Task: estimate the r2SCAN meta-GGA result for Ir2W3O12 (space group Cmm2, orthorhombic).
Answer: volume per atom 11.7 Å^3/atom

Task: estimate the GGA-PBEsol result for the (001) facet of CsSrRu4As4 (space group P4/mmm, tetragonal).
Answer: surface energy 0.31 J m⁻²

Task: estimate the r²SCAN+rVV10 result for Ca3GeSe2S2 (space group Cc, monoclinic).
Answer: D_calc 3.55 g/cm³ and energy of cohesion 4.63 eV atom⁻¹

Task: estimate the revTPSS result for Zr3Ni (space group Cmcm, orthorhombic).
Answer: net magnetic moment μ 0.00 μB/atom